Calculated properties

1. hydroxylated α-quartz SiO2(0001) surface with a geminal silanol density of 9.7 OH/nm², etch step (*O)2Si(OH)2 + HF(g) → (*O)SiF(OH)2 + *OH (HF breaking the Si-O back bond, with a neighbouring group of the surface as the proton's relay), 1.44 nm² surface cell: transition-state theory on ωB97M-V//r²SCAN+rVV10 with a CCSD(T) cluster correction (remark: r2SCAN+rVV10 missed its lab check on barriers; a higher saddle may lie on the way) common logarithm of the reaction frequency per free site in s⁻¹ at 25 °C, gas supplied at 1 Torr -22.3, common logarithm of the reaction frequency per free site in s⁻¹ at 250 °C, gas supplied at 1 Torr -11.9, common logarithm of the reaction frequency per free site in s⁻¹ at 600 °C, gas supplied at 1 Torr -6.3, log10 of the surface reaction rate constant in s⁻¹ at 25 °C, from the adsorbed state -19.1, log10 of the surface reaction rate constant in s⁻¹ at 250 °C, from the adsorbed state -5.8, log10 of the surface reaction rate constant in s⁻¹ at 600 °C, from the adsorbed state 1.3
2. Si(100)-(2×1), with one F on each dimer atom, etch step (*Ge)(*Si)(*SiF)SiF + HF(g) → (*Ge)(*SiF)SiF2 + *SiH (HF breaking the Si-Si back bond; Ge in place of one of the site's Si neighbours), 1.18 nm² cell: transition-state theory on HSE06-D3(BJ)//r²SCAN+rVV10 (remark: r2SCAN+rVV10 missed its lab check on barriers) decadic logarithm of the barrier-crossing frequency per vacant site in s⁻¹ from the gas at 1 Torr and 25 °C -18.8, decadic logarithm of the barrier-crossing frequency per vacant site in s⁻¹ from the gas at 1 Torr and 250 °C -9.4, decadic logarithm of the barrier-crossing frequency per vacant site in s⁻¹ from the gas at 1 Torr and 600 °C -4.3, log10 k (k in s⁻¹, reaction from the adsorbed state, 25 °C) -14.3, log10 k (k in s⁻¹, reaction from the adsorbed state, 250 °C) -3.0, log10 k (k in s⁻¹, reaction from the adsorbed state, 600 °C) 3.0
3. H-terminated Si(001)-(2×1) except at the reaction site, reaction NH3(g) → NH2* + H* (dissociative adsorption; NH2 goes to the Si atom and H to the Ge atom) at the two atoms of one dimer (bare Si and bare Ge), 2.36 nm² surface cell: transition-state theory on HSE06-D3(BJ)//r²SCAN+rVV10 (remark: r2SCAN+rVV10 missed its lab check on barriers) log10 of the number of barrier crossings per second per free site from the gas at 1 Torr, 600 °C 4.7, log10 of the number of barrier crossings per second per free site from the gas at 1 Torr, 800 °C 4.3, log10 of the number of barrier crossings per second per free site from the gas at 1 Torr, 1000 °C 4.1, log10 of the surface reaction rate constant in s⁻¹, starting from the adsorbed state, at 400 °C 5.9, log10 of the surface reaction rate constant in s⁻¹, starting from the adsorbed state, at 600 °C 7.5, log10 of the surface reaction rate constant in s⁻¹, starting from the adsorbed state, at 800 °C 8.5